{"formula": "orthorhombic MgMn₄P₂", "sg": "Cmmm, #65", "xc": "r2SCAN", "ρλ along the worst axis [×10⁻¹⁶ Ω m²]": 290}
{"formula": "CoPtS4", "sg": "P2/m", "xc": "r²SCAN+rVV10", "ρλ along the worst axis [×10⁻¹⁶ Ω m²]": 41.0}
{"formula": "tetragonal CuGa₄La₅", "sg": "P4/mmm, #123", "xc": "r2SCAN", "ρλ along the worst axis [×10⁻¹⁶ Ω m²]": 31.9}
{"formula": "hexagonal LaNiSi", "sg": "P6₃/mmc, #194", "xc": "r2SCAN", "ρλ along the worst axis [×10⁻¹⁶ Ω m²]": 26.8}
{"formula": "orthorhombic B₄Fe₅Zr₂", "sg": "Fmmm, #69", "xc": "r2SCAN", "ρλ along the worst axis [×10⁻¹⁶ Ω m²]": 22.1, "transport spin polarisation [%]": 1}
{"formula": "W2RuIr5", "sg": "Amm2", "xc": "r2SCAN", "ρλ along the worst axis [×10⁻¹⁶ Ω m²]": 13.1}
{"formula": "Sr2AgIn", "sg": "P21/m", "xc": "r2SCAN", "ρλ along the worst axis [×10⁻¹⁶ Ω m²]": 70.3}
{"formula": "trigonal C₂CrGa₂Mn₃", "sg": "P3m1, #156", "xc": "r2SCAN", "ρλ along the worst axis [×10⁻¹⁶ Ω m²]": 167}
{"formula": "VNi7As2", "sg": "I4/mmm", "xc": "r2SCAN", "ρλ along the worst axis [×10⁻¹⁶ Ω m²]": 58.2}
{"formula": "MnRh2Pt", "sg": "I-4m2", "xc": "r2SCAN", "ρλ along the worst axis [×10⁻¹⁶ Ω m²]": 16.3}
{"formula": "orthorhombic Pd₂Sc₅", "sg": "Cccm, #66", "xc": "r2SCAN", "ρλ along the worst axis [×10⁻¹⁶ Ω m²]": 36.2}
{"formula": "BaRuZnGa2", "sg": "P4/mmm", "xc": "r2SCAN", "ρλ along the worst axis [×10⁻¹⁶ Ω m²]": 32.1}
{"formula": "orthorhombic AuCeZn", "sg": "Pnma, #62", "xc": "r2SCAN", "ρλ along the worst axis [×10⁻¹⁶ Ω m²]": 24.4}
{"formula": "orthorhombic Pd₂Se₃", "sg": "Pbcn, #60", "xc": "r2SCAN", "ρλ along the worst axis [×10⁻¹⁶ Ω m²]": 21.7}
{"formula": "monoclinic B₂Ca₂O₆Yb", "sg": "C2/m, #12", "xc": "r2SCAN", "ρλ along the worst axis [×10⁻¹⁶ Ω m²]": 306}
{"formula": "BaNi2Al2", "sg": "P4/nmm", "xc": "r2SCAN", "ρλ along the worst axis [×10⁻¹⁶ Ω m²]": 35.9}